{"formula": "amorphous In-Ga-O with In:Ga = 2:1", "case": "Ga atom (bonded to 5 O at 1.83 to 2.09 Å), defect-free, melt-quenched sample 4", "xc": "r2SCAN with semicore states", "remark": "such values missed their lab check; a learned potential made the glass", "⁷¹Ga quadrupole coupling constant (C_Q) [MHz]": 14.0}
{"formula": "amorphous Ga-Zn-O with Ga:Zn = 5:1", "case": "Ga atom (bonded to 4 O; 3.92 Å from the defect) at an O vacancy (charge +2; the missing O was bonded to 3 Ga; nearest metals Ga at 2.2 Å, Ga at 2.3 Å, Ga at 2.4 Å, Ga at 2.9 Å and Ga at 3.3 Å)", "xc": "HSE06 on r2SCAN geometries", "remark": "such values missed their lab check; a learned potential made the glass", "⁷¹Ga quadrupole coupling constant (C_Q) [MHz]": 27.7}
{"formula": "amorphous 2:3:1 indium-gallium-zinc oxide", "case": "Ga atom (bonded to 5 O at 1.86 to 2.09 Å), defect-free, melt-quenched sample 8", "xc": "LAK on r2SCAN geometries", "remark": "such values missed their lab check; a learned potential made the glass", "⁷¹Ga quadrupole coupling constant (C_Q) [MHz]": -19.9}
{"formula": "Ga2O3 in the amorphous state", "case": "Ga atom (bonded to 5 O; 3.33 Å from the defect) at interstitial H (charge +1; as a hydroxyl; nearest metals Ga at 2.4 Å, Ga at 2.4 Å, Ga at 2.8 Å, Ga at 3.0 Å and Ga at 3.3 Å)", "xc": "r2SCAN", "remark": "such values missed their lab check; a learned potential made the glass", "⁷¹Ga quadrupole coupling constant (C_Q) [MHz]": 17.2, "quadrupolar asymmetry parameter η_Q": 0.42}
{"formula": "amorphous 1:2:1 indium-gallium-zinc oxide", "case": "Ga atom (bonded to 4 O; 2.85 Å from the defect) at an O vacancy (charge +2; the missing O was bonded to 1 In, 1 Ga and 1 Zn; nearest metals Zn at 2.5 Å, In at 2.8 Å, Ga at 2.9 Å, Ga at 3.2 Å and Zn at 3.3 Å)", "xc": "LAK on r2SCAN geometries", "remark": "such values missed their lab check; a learned potential made the glass", "⁷¹Ga quadrupole coupling constant (C_Q) [MHz]": 22.1}
{"formula": "amorphous In-Ga-O with In:Ga = 1:5", "case": "Ga atom (bonded to 5 O at 1.85 to 2.23 Å), defect-free, melt-quenched sample 5", "xc": "r2SCAN with semicore states", "remark": "such values missed their lab check; a learned potential made the glass", "⁷¹Ga quadrupole coupling constant (C_Q) [MHz]": 10.2}
{"formula": "amorphous 1:4:1 indium-gallium-zinc oxide", "case": "Ga atom (bonded to 4 O; 2.25 Å from the defect) at an O vacancy with one H 2.5 Å away (charge +1; as H on metal; the missing O was bonded to 3 Ga; the metals nearest to the vacant site are Ga at 1.8 Å, Ga at 2.2 Å, Ga at 2.3 Å, Zn at 2.8 Å and Ga at 3.1 Å)", "xc": "LAK on r2SCAN geometries", "remark": "such values missed their lab check; a learned potential made the glass", "⁷¹Ga quadrupole coupling constant (C_Q) [MHz]": 30.9}
{"formula": "amorphous In-Ga-O with In:Ga = 1:2", "case": "Ga atom (bonded to 4 O at 1.78 to 1.97 Å), defect-free, melt-quenched sample 8", "xc": "LAK on r2SCAN geometries", "remark": "such values missed their lab check; a learned potential made the glass", "⁷¹Ga quadrupole coupling constant (C_Q) [MHz]": -29.2}